First-principles data

We ran PBEsol on Ru4CoNi3 (Imm2) (at 10 GPa) and found that its V/N is 11.6 Å3/atom.
We ran rVV10 on W2VSe4Te2 (P3m1, trigonal) (-2% (0001) biaxial strain) and found that its V/N is 22.8 Å3/atom.